- amorphous HfO2 with 6.7 OH per nm², reaction [C5HF6O2]* + Hf(NMe2)4 → NMe2* + [C5HF6O2]Hf(NMe2)3* (Hf(NMe2)4 = tetrakis(dimethylamido)hafnium) at a full inhibitor layer of hexafluoroacetylacetone (enol) (bound by Hhfac + OH* → C5HO2F6* + H2O; 2.5 per nm²), 1.19 nm² cell: optB88-vdW//r2SCAN+rVV10 (remark: not checked against measurements; from a constrained structure, not a true saddle; one patch of a glass that a learned potential made) apparent barrier (transition state vs. separated reactants) 2.62 eV, barrier height measured from the adsorbed state 3.53 eV
- porous organosilicate glass (SiCOH) with two methyl groups to three Si (modelled as Si27C18O45H54), reaction Si-CH3 + NH3 → Si-NH2 + CH4 of one molecule with one Si-CH3 bond, mean over 3 typical bonds: rev-vdW-DF2 on r2SCAN+rVV10 geometries (remark: barely checked against measurements; the glass is a bond-switching model; probably about 0.2 eV too low, to judge by coupled cluster on molecules) energy of the activated complex relative to the free gas and the bare glass 2.12 eV, activation energy relative to the molecule's lowest-energy state next to the bond 2.43 eV